Calculated properties

With PBEsol ΔSCF on r2SCAN+rVV10 geometries, we obtain for a surface W atom (bonded to 10 W, and to Ru of the adsorbate; level with the adsorbate-free surface's top heavy atom; one of 2 alike) beside intact adsorbed RuCp2 on bare W(110) (coverage 0.88 per nm²) (remark: its lab check passed, but had no case like this; partly dissociated, with a bond stretched by over 18%) a W 4f7/2 binding energy (referenced to the Fermi level, calibrated to one measured line) of 31.26 eV and a W 4f7/2 BE shift from the substrate signal of -0.13 eV.
Calculations on a W atom (in C5O5W; bonded to 5 C, and to Ge of the surface) of reacted W(CO)6 (split into C5O5W (on Ge) and CO (on Ge)) on clean Ge(100)-p(2×2) surface with asymmetric dimers (θ = 0.78 nm⁻²) with r2SCAN ΔSCF on r2SCAN+rVV10 geometries (remark: its lab check passed, but had no case like this; its calibration, in a metal, may not carry over; other products may be lower; less sure for a transition metal in a compound) yield a W 4f7/2 core-level binding energy (CLBE, from the surface's pre-adsorption vacuum level, aligned to one measured peak) of 35.89 eV.